Calculated properties

Formula & System & Theory & Remark & log10 of the relative uptake rate on W(110) versus Si$_{3}$N$_{4}$ at 150 °C & log10 of the relative uptake rate on W(110) versus Si$_{3}$N$_{4}$ at 250 °C & log10 of the relative uptake rate on W(110) versus Si$_{3}$N$_{4}$ at 350 °C \\
\hline
pristine W(110) compared with an amorphous Si$_{3}$N$_{4}$ surface carrying 4.3 NH$_{2}$ and 4.3 NH groups per nm² & initial uptake of tetrakis(tert-butoxo)hafnium after the inhibitor bis(dimethylamino)dimethylsilane (100 Pa; a full layer wherever it stays), precursor at 10 Pa & transition-state theory on optB88-vdW//r2SCAN+rVV10 (no better than guessing on published processes) & r2SCAN+rVV10 missed its lab check on sticking probabilities; first steps on ideal surfaces, not a film's selectivity; one patch of a glass that a learned potential made; the slab has a lower form; this approach missed its lab check on selectivity; uptake on W(110) may be too high & -15.8 & -14.6 & -12.6 \\